Computed values

Q: What does DFT (r2SCAN) give for PdGa2(110) surface (Fm-3m, #225)?
A: The specific surface energy is 1.06 J/m².